{"compound": "GdCsF₄", "space_group": "Pnma, #62", "method": "PBE+U", "largest local magnetic moment (spin contribution) [μB]": 6.840}
{"compound": "MnSe", "space_group": "R3̄m, #166", "system": "with the lattice vectors of MnS", "method": "PBEsol+U", "largest local magnetic moment (spin contribution) [μB]": 4.416}
{"compound": "VZnLiO₄", "space_group": "P4₁22, #91", "method": "PBE+U", "largest local magnetic moment (spin contribution) [μB]": 0.000}
{"compound": "FeMn₅As₄", "space_group": "Cmc2₁, #36", "method": "PBE", "largest local magnetic moment (spin contribution) [μB]": 3.120}
{"compound": "VFeKO₄", "space_group": "Cmcm, #63", "method": "r2SCAN", "largest local magnetic moment (spin contribution) [μB]": 3.620}
{"compound": "Au₇Gd₂CaSi₄", "space_group": "Pnnm, #58", "method": "PBE+U", "largest local magnetic moment (spin contribution) [μB]": 6.910}
{"compound": "BiNiCa", "space_group": "Pnma, #62", "method": "PBE", "largest local magnetic moment (spin contribution) [μB]": 0.000}
{"compound": "VTaO₄", "space_group": "Cmmm, #65", "method": "HSE06", "largest local magnetic moment (spin contribution) [μB]": 1.833}